[r²SCAN] a-InZnO (In:Zn = 5:1), O atom (bonded to 3 In and 1 Zn; 3.99 Å from the defect) at an O vacancy (charge 0; the missing O was bonded to 3 In; nearest metals In at 1.8 Å, In at 1.9 Å, In at 2.2 Å, Zn at 3.4 Å and Zn at 3.5 Å) (remark: not checked against measurements; a learned potential made the glass; it may ionize in a larger cell; includes a lasting rearrangement of the glass; with the core hole its sign may differ): O 1s binding energy shift in the initial-state approximation, relative to the O mean in the pristine film = -0.24 eV, defect-induced initial-state shift in the O 1s binding energy of the same atom = 0.03 eV
[r²SCAN] a-InGaO (In:Ga = 1:5), O atom (bonded to 4 Ga; 3.61 Å from the defect) at an O vacancy holding two H (charge 0; as two H on metals; the missing O was bonded to 3 Ga; nearest metals Ga at 1.9 Å, Ga at 1.9 Å, Ga at 2.1 Å, Ga at 3.1 Å and Ga at 3.6 Å) (remark: not checked against measurements; a learned potential made the glass; with the core hole its sign may differ): O 1s binding energy shift in the initial-state approximation, relative to the O mean in the pristine film = 0.47 eV, defect-induced initial-state shift in the O 1s binding energy of the same atom = 0.14 eV
[r²SCAN] non-crystalline In–Ga–Zn oxide with [In]:[Ga]:[Zn] = 2:3:1, O atom (bonded to 4 In; 2.87 Å from the defect) at an O vacancy (charge 0; the missing O was bonded to 2 In, 1 Ga and 1 Zn; nearest metals Zn at 1.6 Å, Ga at 1.7 Å, In at 2.4 Å, In at 2.6 Å and In at 3.5 Å) (remark: not checked against measurements; a learned potential made the glass; with the core hole its sign may differ): O 1s binding energy shift in the initial-state approximation, relative to the O mean in the pristine film = 0.22 eV, defect-induced initial-state shift in the O 1s binding energy of the same atom = 0.06 eV
[r²SCAN] non-crystalline In–Ga–Zn oxide with [In]:[Ga]:[Zn] = 4:1:1, O atom (bonded to 3 In; 2.88 Å from the defect) at an O vacancy with one H 2.5 Å away (charge -1; as H on metal; the missing O was bonded to 4 In; the metals nearest to the vacant site are In at 1.9 Å, In at 2.0 Å, In at 2.0 Å, In at 2.4 Å and In at 3.7 Å) (remark: not checked against measurements; a learned potential made the glass; the structure isn't a minimum in HSE06; it may ionize in a larger cell; metals trap two of the electrons, and in HSE06 such forms are almost never as stable as charge +1; includes a lasting rearrangement of the glass; without the cell's charged background, about 0.2 eV higher per unit of positive charge; with the core hole its sign may differ): O 1s binding energy shift in the initial-state approximation, relative to the O mean in the pristine film = -0.20 eV, defect-induced initial-state shift in the O 1s binding energy of the same atom = 0.01 eV
[r²SCAN] a-InGaZnO4 (cooling rate 3 K/ps), O atom (bonded to 1 In, 1 Ga and 1 Zn; 2.82 Å from the defect) at an O vacancy holding one H (charge -1; as H on metal; the missing O was bonded to 1 In, 1 Ga and 1 Zn; nearest metals Zn at 1.7 Å, In at 2.0 Å, Ga at 2.6 Å, Ga at 3.4 Å and Ga at 3.6 Å) (remark: not checked against measurements; a learned potential made the glass; metals trap two of the electrons, and in HSE06 such forms are almost never as stable as charge +1; without the cell's charged background, about 0.2 eV higher per unit of positive charge; with the core hole its sign may differ): O 1s binding energy shift in the initial-state approximation, relative to the O mean in the pristine film = -0.64 eV, defect-induced initial-state shift in the O 1s binding energy of the same atom = -0.16 eV
[r²SCAN] amorphous Ga-Zn oxide (Ga:Zn = 2:1), O atom (bonded to 2 Ga and 1 Zn; 3.23 Å from the defect) at interstitial H (charge +1; as a hydroxyl; nearest metals Ga at 2.3 Å, Ga at 2.6 Å, Ga at 2.7 Å, Ga at 3.1 Å and Ga at 3.3 Å) (remark: not checked against measurements; a learned potential made the glass; includes a lasting rearrangement of the glass; without the cell's charged background, about 0.2 eV higher per unit of positive charge; with the core hole its sign may differ): O 1s binding energy shift in the initial-state approximation, relative to the O mean in the pristine film = 0.10 eV, defect-induced initial-state shift in the O 1s binding energy of the same atom = 0.39 eV
[r²SCAN] a-InGaO (In:Ga = 2:1), O atom (bonded to 3 In; 3.99 Å from the defect) at an O vacancy holding two H (charge +2; as one H on metal and a hydroxyl; the missing O was bonded to 1 In and 2 Ga; nearest metals Ga at 2.0 Å, Ga at 2.1 Å, In at 2.4 Å, In at 3.0 Å and Ga at 3.7 Å) (remark: not checked against measurements; a learned potential made the glass; without the cell's charged background, about 0.2 eV higher per unit of positive charge; with the core hole its sign may differ): O 1s binding energy shift in the initial-state approximation, relative to the O mean in the pristine film = 0.12 eV, defect-induced initial-state shift in the O 1s binding energy of the same atom = -0.06 eV
[r²SCAN] a-GaZnO (Ga:Zn = 1:1), O atom (bonded to 1 Ga and 3 Zn; to 1 Ga and 2 Zn without the defect; 3.77 Å from the defect) at an O vacancy (charge +2; the missing O was bonded to 2 Ga and 1 Zn; nearest metals Ga at 3.0 Å, Zn at 3.0 Å, Ga at 3.0 Å, Ga at 3.0 Å and Ga at 3.7 Å) (remark: not checked against measurements; a learned potential made the glass; includes a lasting rearrangement of the glass; without the cell's charged background, about 0.2 eV higher per unit of positive charge; with the core hole its sign may differ): O 1s binding energy shift in the initial-state approximation, relative to the O mean in the pristine film = 0.50 eV, defect-induced initial-state shift in the O 1s binding energy of the same atom = 0.56 eV
[r²SCAN] non-crystalline In–Ga–Zn oxide with [In]:[Ga]:[Zn] = 1:4:1, O atom (bonded to 1 In, 2 Ga and 1 Zn; to 2 Ga and 1 Zn without the defect; 2.54 Å from the defect) at an O vacancy (charge 0; the missing O was bonded to 1 In and 2 Ga; nearest metals Ga at 1.3 Å, In at 1.9 Å, Ga at 2.0 Å, Zn at 3.3 Å and Ga at 3.4 Å) (remark: not checked against measurements; a learned potential made the glass; with the core hole its sign may differ): O 1s binding energy shift in the initial-state approximation, relative to the O mean in the pristine film = 0.37 eV, defect-induced initial-state shift in the O 1s binding energy of the same atom = 0.39 eV
[r²SCAN] a-InZnO (In:Zn = 1:5), O atom (bonded to 3 Zn; to 4 Zn without the defect; 2.48 Å from the defect) at interstitial H (charge +1; as a hydroxyl; nearest metals Zn at 2.2 Å, Zn at 2.3 Å, Zn at 2.5 Å, Zn at 2.8 Å and Zn at 2.9 Å) (remark: not checked against measurements; a learned potential made the glass; without the cell's charged background, about 0.2 eV higher per unit of positive charge; with the core hole its sign may differ): O 1s binding energy shift in the initial-state approximation, relative to the O mean in the pristine film = -0.71 eV, defect-induced initial-state shift in the O 1s binding energy of the same atom = -0.09 eV
[r²SCAN] a-InGaO (In:Ga = 1:1), O atom (bonded to 1 In and 2 Ga; 3.33 Å from the defect) at an O vacancy (charge 0; the missing O was bonded to 2 In and 1 Ga; nearest metals Ga at 1.6 Å, In at 2.0 Å, In at 2.3 Å, In at 3.6 Å and In at 3.7 Å) (remark: not checked against measurements; a learned potential made the glass; with the core hole its sign may differ): O 1s binding energy shift in the initial-state approximation, relative to the O mean in the pristine film = -0.04 eV, defect-induced initial-state shift in the O 1s binding energy of the same atom = 0.01 eV
[r²SCAN] a-GaZnO (Ga:Zn = 5:1), O atom (bonded to 3 Ga; to 2 Ga without the defect; 2.98 Å from the defect) at an O vacancy (charge +2; the missing O was bonded to 3 Ga; nearest metals Ga at 2.1 Å, Ga at 2.6 Å, Ga at 2.7 Å, Ga at 2.9 Å and Ga at 3.8 Å) (remark: not checked against measurements; a learned potential made the glass; includes a lasting rearrangement of the glass; without the cell's charged background, about 0.2 eV higher per unit of positive charge; with the core hole its sign may differ): O 1s binding energy shift in the initial-state approximation, relative to the O mean in the pristine film = -0.12 eV, defect-induced initial-state shift in the O 1s binding energy of the same atom = 0.29 eV
[r²SCAN] non-crystalline In–Ga–Zn oxide with [In]:[Ga]:[Zn] = 3:2:1, O atom (bonded to 1 In, 2 Ga and 1 Zn; 3.13 Å from the defect) at an O vacancy (charge 0; the missing O was bonded to 3 In and 1 Zn; nearest metals In at 1.9 Å, Zn at 1.9 Å, In at 2.1 Å, In at 3.2 Å and Zn at 3.5 Å) (remark: not checked against measurements; a learned potential made the glass; it may ionize in a larger cell; with the core hole its sign may differ): O 1s binding energy shift in the initial-state approximation, relative to the O mean in the pristine film = 0.23 eV, defect-induced initial-state shift in the O 1s binding energy of the same atom = -0.18 eV